Formula & Symmetry & Case & Method & Remark & Result \\
\hline
amorphous indium gallium zinc oxide with an atomic ratio of In:Ga:Zn = 4:1:1 & - & In atom (bonded to 5 O; 3.24 Å from the defect) at an O vacancy holding two H (charge 0; as two H on metals; the missing O was bonded to 3 In; nearest metals In at 2.1 Å, In at 2.2 Å, In at 2.2 Å, In at 3.0 Å and In at 3.4 Å) & LAK on r2SCAN geometries & such values missed their lab check, which had only other elements; a learned potential made the glass & indium-115 quadrupolar coupling C_Q 235 MHz \\
thermal ALD of Mo5Si3 on Si-terminated Mo5Si3(110) from MoF6, then SiH3N(CH3)2 & - & doses: 10 Pa for 2 s then 100 Pa for 10 s, with 5 s purges & a mean-field microkinetic model on optB88-vdW//rev-vdW-DF2 (worse than guessing on published processes) & this model missed its lab check; some by-products' volatility is assumed; saturation is unsure, as dense layers rebuild the surface; no growth of Mo5Si3, with solid C favoured; that may be false, as this functional puts deposition too far uphill; not yet steady & net Mo atom uptake per ALD cycle at 200 °C 0.027 atoms/nm²; net Si atom uptake per ALD cycle at 200 °C 0.053 atoms/nm² \\
amorphous indium gallium zinc oxide with an atomic ratio of In:Ga:Zn = 1:1:4 & - & Ga atom (bonded to 4 O; 3.08 Å from the defect) at an O vacancy holding two H (charge 0; as two H on metals; the missing O was bonded to 2 In and 2 Zn; nearest metals In at 2.0 Å, Zn at 2.1 Å, Zn at 2.2 Å, In at 2.9 Å and Ga at 3.1 Å) & LAK on r2SCAN geometries & such values missed their lab check; a learned potential made the glass & ⁷¹Ga NMR quadrupolar coupling parameter C_Q 20.1 MHz \\
a-GaZnO (Ga:Zn = 1:5) & - & O atom (neighbours Ga at 1.90 Å (which has 4 O), Zn at 2.00 Å (4 O), Zn at 2.03 Å (4 O), Zn at 2.12 Å (4 O)), defect-free, quenched sample 5, 1 eV broadening, energy scale calibrated to ZnO's measured peak & LAK with a full core hole on r2SCAN geometries & such values missed their lab check; a learned potential made the glass & O K-edge absorption onset at a cross section of 0.25 Mb 532.52 eV; center of mass of the O K-edge XAS spectrum between 528 and 548 eV 538.58 eV; 1st peak energy in O K-XANES (of 2 peaks) 534.2 eV; hν at the 2nd of 2 O K-edge absorption maxima 544.8 eV \\
Ge & - & complex of Sb on a lattice site and Si on a lattice site (Sb(Ge)–Si(Ge)), at the measured lattice, charge +1, atom: Ge with 3 Ge at 2.44 to 2.45 Å and 1 Sb at 2.63 Å, 2.6 Å from the defect & r2SCAN ΔSCF & such values missed their lab check; one k-point can split like atoms by about 0.3 eV & change in germanium 2p binding energy from its perfect-crystal value 0.43 eV; Ge 2p BE shift due to initial-state effects, relative to the perfect lattice 0.44 eV; final-state contribution to the Ge 2p core-level shift relative to the perfect crystal -0.01 eV \\
monoclinic ZrO2 & #14 & complex of F replacing O and Ge replacing Zr (F(O)–Ge(Zr)), charge 0, spin 1/2, on the O site with 3 Zr at a mean 2.09 Å, about C1 symmetry, nucleus: F with 2 Zr at 2.10 to 2.22 Å, part of the defect, 2.48 Å from the atom with the most spin & DFT-HSE06 & this charge is never the stable one & N↑ − N↓ in the atom's Voronoi cell 0.041 electrons; site-projected net spin of s character (PAW sphere) 0.003 electrons; p-orbital spin population in the atom's PAW sphere 0.017 electrons \\
the reaction RuCp2* → Ru(Cp)* + (Cp)* on Al-terminated RuAl(100) precovered with 16.1 H per nm² & - & 1.61 nm² cell & rev-vdW-DF2 & this method missed its lab check on clean surfaces' barriers; any barrier to entering the layer is left out; the saddle is mainly another motion than the bond's breaking & energy of the activated complex relative to the reactant in the gas phase -0.28 eV \\
initially bare Au(100), after adsorbing 8.9 F per nm² & - & 1.34 nm² cell & r2SCAN+rVV10 & a rebuilt layer, which a real surface needn't reach; this method missed its lab check on level shifts & E_vac − EF 6.74 eV; work function shift with respect to the unmodified surface 1.62 eV \\
C on O's site near the interface of amorphous Al2O3 on amorphous InGaZnO4 & - & 3.5 Å into the amorphous InGaZnO4 from interface 2 & HISS & one site in one model; the glass itself may hold the carrier; a nearby site is lower; a lower state of another sort isn't counted; includes a wider rearrangement of the stack; an unsure charge correction; the same calculation in HSE06 missed its lab check & (+6/+4) charge transition level above the a-InGaZnO4 VBM 3.17 eV \\
Mo(CO)6 adsorbed on hydroxylated wurtzite ZnO(0001), with 5.6 bridging OH per nm² & - & coverage 0.92 per nm², intact & ωB97M-V//r2SCAN+rVV10 & not checked against measurements; the slab has an unscreened polarization field; a bond of the surface opens & adsorption energy, defined as E(adsorbate/surface) − E(surface) − E(free adsorbate) -1.16 eV \\
cubic ZrN & #225 & O interstitial (O(i)), under 1 bar of O2, if no compound forms & DFT-r2SCAN & not checked against measurements; beyond the dilute limit, so only a formal value & log10 of the equilibrium concentration of dissolved O in atoms per host atom at 100 °C 5.5; log10 of the equilibrium concentration of dissolved O in atoms per host atom at 400 °C 0.8; log10 of the equilibrium concentration of dissolved O in atoms per host atom at 800 °C -1.4 \\
a-InZnO (In:Zn = 2:1) & - & In atom (with a share of the trapped electrons; neighbours O at 2.14, 2.19, 2.24 and 2.38 Å; nearest metal Zn at 2.84 Å; 1.81 Å from the defect) at an O vacancy holding one H (charge -1; as H on metal; the missing O was bonded to 2 In and 2 Zn; nearest metals Zn at 1.8 Å, In at 1.8 Å, Zn at 2.3 Å, In at 2.3 Å and Zn at 3.3 Å) & LAK on r2SCAN geometries & such values missed their lab check, which had only other elements; a learned potential made the glass; the structure isn't a minimum in HSE06; it may ionize in a larger cell; metals trap two of the electrons, and in HSE06 such forms are almost never as stable as charge +1 & indium-115 quadrupolar coupling C_Q 287 MHz; electric-field-gradient (EFG) asymmetry η 0.31 \\
CH3CH* dissociation to CH3C* and H* on NiSi(010) with mixed Ni/Si termination (indexed with b < a < c) & - & - & RPBE//rev-vdW-DF2 & not checked against measurements & reaction energy at infinite separation of the adsorbed species 0.29 eV \\
α-quartz SiO2 & P3221 & P on Si's site next to interstitial O, net spin 1 μB at charge 0 and 0 μB at charge -1, in a metastable form at charge 0 & HISS & such values missed their lab check & reorganization energy in charge state 0, from the optimized geometry of charge state -1 2.21 eV; reorganization energy in charge state -1, from the optimized geometry of charge state 0 2.33 eV \\
Co(CH2CHCH2)(CO)3* dissociation into Co(CH2CHCH2)(CO)2* and CO* on the Co/Si-terminated CoSi2(110) surface & - & - & rev-vdW-DF2 & this method missed its lab check; DFT didn't follow the whole path & energy of the activated complex relative to the reactant in the gas phase -0.39 eV \\
cubic RuSi & #221 & Be interstitial (Be(i)) & optB86b-vdW on r2SCAN geometries & not checked against measurements & Be defect formation energy (reference: elemental bulk Be) 3.61 eV \\
gas-phase oxygen transfer Ru(cymene) + N2O → RuO(cymene) + N2 & - & cymene: p-cymene & r2SCAN-D4//ωB97X-D3(BJ) (ωB97X-V for some structures) & the same calculation in ωB97M-V missed its lab check on activation energies; a lower saddle may exist; a far lower saddle may exist & Δ‡H at 298 K (singlet PES, referenced to separated reactants) -61.5 kJ mol⁻¹ \\
tetragonal Ti2CN & #141 & migration of the Be(Ti)–V(Ti) pair, an ordered alloy & RPBE on r2SCAN geometries & not checked against measurements & Eb(solute–vacancy), with Eb > 0 for attraction 0.04 eV \\
reaction Ti(N(CH3)2)2Cl2* → Ti(N(CH3)2)Cl2* + N(CH3)2* on Al-terminated Al3Ti(110) precovered with 8.6 Cl per nm² & - & 1.4 nm² cell & RPBE//rev-vdW-DF2 & the surface itself rearranges; the program warned about an electronic state; may include a further rebuilding of the surface; the layer is metastable; only an estimate, as no saddle converged; the reactant is unbound in this method, so this means little & energy barrier for the surface reaction from the adsorbed initial state 3.03 eV \\
NH2(ads) on Ir(111) precovered with cyclopentadienyl (Cp) groups at 1.9 per nm² & - & 1.61 nm² cell & RPBE//rev-vdW-DF2 & the same calculation in rev-vdW-DF2 missed its lab check on clean surfaces; the layer rearranges into a lower form than its reference & formation energy relative to NH3(g) and H2(g) 0.40 eV \\
zircon-type ZrSiO4 & - & complex of F replacing O and an O vacancy (F(O)–V(O)), charge -2, spin 1/2, about Cs symmetry, nucleus: O with 1 Si at 1.63 Å and 2 Zr at 2.06 to 2.34 Å, 2.34 Å from the atom with the most spin, mean of 2 alike & DFT-HSE06 & - & oxygen-17 hyperfine interaction tensor eigenvalue closest to zero 1.59 MHz; ¹⁷O principal hyperfine coupling constant (middle by magnitude) 1.69 MHz; largest-magnitude principal value of the ¹⁷O hyperfine tensor -5.00 MHz; core contribution to the ¹⁷O Fermi contact term 1.21 MHz \\
monoclinic HfO2 & #14 & complex of W replacing Hf and an O vacancy (W(Hf)–V(O)), charge -2, spin 1, on the O site with 3 Hf at a mean 2.08 Å, about C1 symmetry, nucleus: O with 3 Hf at 2.08 to 2.22 Å and 1 W at 2.18 Å, 2.18 Å from the atom with the most spin & DFT-HSE06 & the ground state is unsure & oxygen-17 hyperfine interaction tensor eigenvalue closest to zero 1.93 MHz; ¹⁷O principal hyperfine coupling constant (middle by magnitude) 4.31 MHz; largest-magnitude principal value of the ¹⁷O hyperfine tensor -6.37 MHz; core contribution to the ¹⁷O Fermi contact term 1.68 MHz \\
gas-phase addition WO2Cl2 + SiCl(CH3)3 → WO(Si(CH3)3(O))Cl3 & - & - & ωB97X-D3(BJ) & - & Hirshfeld charge of W in the first reactant 0.78 e; Si–Cl bond length (reacting bond, second reactant) 2.08 Å; Mayer bond index for the Si-Cl bond that reacts in the second reactant 1.09; q(Si) (Hirshfeld, second reactant) 0.39 e \\
clean bixbyite Y2O3(111) surface & - & surface Y atom (bonded to 5 O, and to Cl of the adsorbate; 0.9 Å below the adsorbate-free surface's top heavy atom; one of 3 alike) beside reacted SiMe3Cl (split into C3H9Si (on O and Y) and Cl (on Y)), coverage 0.52 per nm² & PBEsol ΔSCF on r2SCAN+rVV10 geometries & its lab check passed, but had no case like this; its calibration, in a metal, may not carry over; other products may be lower; less sure for a transition metal in a compound & BE(Y 3d5/2) relative to E_vac of the surface prior to adsorption (single-line experimental calibration) 160.92 eV \\
antiferrodistortive SrTiO3 & - & complex of Na replacing Sr and Sc replacing Ti (Na(Sr)–Sc(Ti)), charge -1, spin 1/2, about C1 symmetry, nucleus: Sc with 6 O at 2.03 to 2.09 Å, part of the defect, 4.32 Å from the atom with the most spin & DFT-HSE06 & this charge is never the stable one; some of the distortion may be the host's own & N↑ − N↓ in the atom's Voronoi cell 0.000 electrons; p-orbital spin population in the atom's PAW sphere 0.001 electrons; d-orbital spin population in the atom's PAW sphere -0.001 electrons \\
amorphous Si46N32C26H28 (SiCN:H, [H] = 21 at.%) & - & reaction Si-N + H2 → Si-H + H-N of one molecule with one Si-N bond, at one 1.81 Å bond picked as typical, with the attacked Si bonded to 3 N and 1 C, and the leaving N to 3 Si at angles of 113° and 121° to the bond & r2SCAN+rVV10 & barely checked against measurements; the glass is a bond-switching model; other bonds change too; this glass's gap and easiest reactions may be those of defects; probably about 0.2 eV too low, to judge by coupled cluster on molecules & transition state energy ETS (referenced to the free gas and pristine glass) 2.47 eV; ETS − E(lowest state of the molecule beside the bond) 1.90 eV \\
the transition state of the gas-phase protolysis WO(CH3O)2Cl2 + CH3OH → WO(CH3O)3Cl + HCl & - & singlet path & ωB97X-D3(BJ) & - & d(W–Cl) of the breaking bond 3.00 Å; Mayer bond order of the breaking W–Cl bond 0.31; d(H–O) of the breaking bond 1.36 Å; Mayer bond order of the breaking H–O bond 0.26; W···O separation in the nascent bond 2.00 Å; Mayer bond order of the forming W-O bond 0.73 \\
O2 on the Al-terminated (10-11) surface of Ni2Al3 & - & - & rev-vdW-DF2 & this method missed its lab check on binding energies; some starts fell apart, so it may be short-lived & harmonic free energy of adsorption at 10 Pa and 200 °C -2.74 eV; harmonic free energy of adsorption at 10 Pa and 300 °C -2.50 eV; harmonic free energy of adsorption at 10 Pa and 400 °C -2.25 eV \\
hexagonal Pd2Si & #189 & unsupported nanowire of diameter 0.96 nm with its axis along [2-1-10], made, 33 atoms per repeat, as Pd22Si11, 300 K, current along the wire, by projection on atomic spheres & DFT-r2SCAN & partly reconstructed from the ideal cut & fraction of the ballistic conductance carried by undercoordinated atoms 78.0 % \\
alpha-Al2O3 & R-3c & C on Al's site next to Cl on O's site, in its lowest form at each charge & DFT-HSE06 & the supercell may bias an open shell's anisotropy; not checked against measurements & lowest principal value of the defect elastic dipole, q = +1, Fermi energy at the valence-band maximum (expansion positive) 8.4 eV; intermediate principal value of the force dipole tensor (elastic dipole, positive for dilation of the crystal) in the +1 charge state, EF at the valence band top 20.4 eV; highest principal component of the elastic dipole tensor, P_max (charge state +1, Fermi level at the valence band maximum, positive for expansion of the host) 22.3 eV \\
wurtzite ZnO with Ga on 8.33% of the cation sites and compensating vacancies on 4.17% of the cation sites & - & stress-free, one quasi-random Zn42Ga4O48 cell, uniform polarization reversal through the layered hexagonal structure & r2SCAN+rVV10 & this method missed its lab check; real films switch at far lower fields & intrinsic coercive field for forward switching, from the steepest slope of the energy path 15.2 MV/cm; intrinsic coercive field from max. dE/dP along the path, backward switching 14.0 MV/cm \\
Si(100)-2×1 slab with one OH on every dimer atom on one side of the row and one H on every dimer atom on the other & - & reaction O-H* + O-Zr(C5H5)(NMe2)2* → (O)2Zr(C5H5)(NMe2)* + HNMe2 (later ligand exchange; following O-H* + ZrCp(NMe2)3 → O-Zr(C5H5)(NMe2)2* + HNMe2; the grafted Zr is bonded to one O of the surface), 1.18 nm² cell & r2SCAN+rVV10 & its k-points omit Γ, so the gap may be too wide & E_HOMO − E_vac of the slab before the reaction step -4.41 eV; slab LUMO energy relative to vacuum before the reaction step -2.88 eV \\